Calculated properties

* first transition state in the aqueous oxidation of the Si-Ge bond of SiH3-GeH3 (a cluster model of SiGe) by H2O2 with HF, 3 further explicit waters, etchant at 1 mol/L, its parts already together, multistep oxidation; at this point: Si-O forms and 4 H transfers: ωB97M-V/SMD//B3LYP-D4 Si-Ge Wiberg bond order (bond to the leaving group) 0.79, intrinsic atomic orbital charge on the central Si 0.66 e, intrinsic atomic orbital charge on the leaving Ge 0.03 e, Si-O Wiberg bond order (forming bond) 0.34
* second reaction intermediate of aqueous-phase cleavage of SiF3-Ge(GeH3)3, a SiGe cluster model, at the Si-Ge bond by the F⁻ anion, 3 further explicit waters, etchant at 1 mol/L, associative path; at this point: adduct: ωB97M-V/SMD//B3LYP-D4 Si-Ge Wiberg bond order (bond to the leaving group) 0.71, intrinsic atomic orbital charge on the central Si 1.78 e, intrinsic atomic orbital charge on the leaving Ge -0.24 e, Si-O Wiberg bond order (new bond) 0.35
* first-formed intermediate in the aqueous reaction of HF2⁻ with the SiGe model cluster Si(GeH3)(SiH3)(OH)-GeH3 that breaks the silicon–germanium bond, 3 further explicit waters, etchant at 1 mol/L, associative path; at this point: adduct: ωB97M-V/SMD//B3LYP-D4 Si-Ge Wiberg bond order (bond to the leaving group) 0.71, intrinsic atomic orbital charge on the central Si 0.86 e, intrinsic atomic orbital charge on the leaving Ge -0.02 e, Si-F Wiberg bond order (new bond) 0.37
* first-formed intermediate in the aqueous reaction of OH⁻ with the SiGe model cluster SiF3-Ge(GeH3)3 that breaks the silicon–germanium bond, 3 further explicit waters, etchant at 1 mol/L, associative path; at this point: adduct: ωB97M-V/SMD//B3LYP-D4 Si-Ge Wiberg bond order (bond to the leaving group) 0.82, intrinsic atomic orbital charge on the central Si 1.72 e, intrinsic atomic orbital charge on the leaving Ge -0.24 e, Si-O Wiberg bond order (new bond) 0.70